First-principles data

[RPBE] interphase-boundary diffusion of Ru along coincidence-matched Cu(111)/Ta-terminated WC-prototype TaN(0001), periodic interface cell with 4:3 surface cells, 30° between the lattices, TaN strain -0.6% × -0.6% (remark: the same calculation in r2SCAN missed its lab check; an idealized interface; may depend on the cell's width): migration barrier of the pair of substitutional Ru and a vacancy on Cu sites (along [-101]) = 1.01 eV, migration barrier of the pair of substitutional Ru and a vacancy on Cu sites (along [1-21]) = 1.01 eV